Simulation summary

TiAlLaBaO$_{6}$ (P4mm, tetragonal); r2SCAN; magnetic moment per atom 0.00 μB per atom
Mg$_{6}$YLi (P$\bar{4}$3m, cubic); r2SCAN; shear modulus G 13 GPa; modulus of elasticity in tension 36 GPa
Co$_{3}$LaKGe$_{3}$ (P4/nmm, tetragonal), no spin; r²SCAN+rVV10; ΔE$_{f}$ -0.32 eV/atom
olivine-type GaYCaO$_{4}$; HSE06; theoretical smallest direct band-gap energy E$_{g}$,dir 5.13 eV; density 4.30 g/cm³; signed distance to the hull of all other phases (positive above) 33 meV per atom
ordered Hf<sub>7.5</sub>Ti<sub>3.5</sub>W<sub>0.5</sub>Mo<sub>0.5</sub>O<sub>24</sub> (Cmm2); r²SCANh; theoretical E$_{g}$ 1.31 eV
Ga$_{2}$InS$_{4}$ (Imm2, orthorhombic); HSE06; theoretical E$_{g}$ 2.74 eV
niobium(IV) oxide (112) (P2$_{1}$/c, monoclinic); r2SCAN; workfunction 4.24 eV
GaInTi$_{6}$ (111) (Pm$\bar{3}$, cubic); PBEsol; workfunction 3.84 eV
Ga$_{4}$In$_{20}$PdRh$_{11}$Te$_{4}$ (Amm2, orthorhombic); r2SCAN; shear modulus G 44 GPa; modulus of elasticity in tension 115 GPa
Zr$_{8}$C$_{6}$Bi$_{5}$ (P2/m, monoclinic); r2SCAN; average volume per atom 19.7 Å^3/atom
ScBi$_{3}$S$_{6}$ (P2$_{1}$/c, monoclinic); r2SCAN; electronic dielectric permittivity ε$_{el}$ (r2SCAN meta-GGA) 10.58
SnAlInZnN$_{4}$ (210) (Pc, monoclinic); r2SCAN; surface energy per unit area 1.76 J m⁻²
SnIn$_{2}$Te (I$\bar{4}$2d, tetragonal); r²SCAN+rVV10; average volume per atom 35.9 Å^3/atom
V3Pd25In4 (Fm-3m); r2SCAN; ΔE$_{f}$ -0.32 eV/atom
Mo$_{2}$VCr$_{2}$O$_{12}$ (Pbcn, orthorhombic); HSE06; theoretical E$_{g}$ 0.00 eV
red copper oxide (I4/mmm, tetragonal); r2SCAN; theoretical E$_{g}$ 0.10 eV [observed: Cu2O (Pn-3m): band gap = 2.17 eV]